DFT results

Formula & Space group & Case & Functional & Result & experimental value \\
\hline
ZrB12 & Fm-3m & - & PBEsol & density 3.674 g/cm³ & density = 3.63 g/cm³ (cubic) \\
BiTe & P63/mmc & - & r2SCAN & density 6.756 g/cm³; mean distance to the nearest neighbour 3.136 Å; lattice constant a 5.432 Å; lattice constant c 6.475 Å; shortest distance from Bi to another atom 3.136 Å & BiTe (tsumoite, P-3m1): density = 8.16 g/cm³ (measured specific gravity) \\
cubic CoNi5O8 & F-43m & - & r2SCAN & density 5.889 g/cm³; mean distance to the nearest neighbour 1.907 Å; lattice constant a 8.152 Å; mean distance from the O site to its 4 nearest neighbours 1.950 Å & - \\
tetragonal WPt4 & I4/m & - & PBEsol & density 21.35 g/cm³; mean distance to the nearest neighbour 2.729 Å; lattice constant a 6.212 Å; lattice constant c 3.887 Å; mean distance from the Pt site to its 12 nearest neighbours 2.772 Å & - \\
Cu2ZnGeSTe3 & Amm2 & - & r2SCAN & density 5.657 g/cm³; mean distance to the nearest neighbour 2.406 Å; lattice constant a 8.362 Å; lattice constant b 8.262 Å; lattice constant c 11.56 Å & - \\
zinc gallate spinel & - & - & PBEsol & density 6.129 g/cm³; mean distance to the nearest neighbour 1.980 Å; lattice constant a 8.352 Å; mean distance from the Ga site to its 6 nearest neighbours 1.997 Å & density = 6.17 g/cm³ (spinel, single crystal), a = 8.33 Å (spinel, X-ray diffraction) \\
Zn3Cd3S5Se & P1 & - & r2SCAN & density 4.675 g/cm³; mean distance to the nearest neighbour 2.396 Å; lattice constant a 6.947 Å; lattice constant b 6.975 Å; lattice constant c 7.639 Å; mean distance from the Cd site to its 4 nearest neighbours 2.558 Å & - \\
L12 VPd3 & - & uniaxially strained by +1.5% along [001] & r2SCAN & density 10.51 g/cm³; mean distance to the nearest neighbour 2.726 Å; shortest distance from Pd to its first shell of neighbours 2.726 Å; longest distance from Pd to its first shell of neighbours 2.754 Å; mean transverse strain -0.557 % & - \\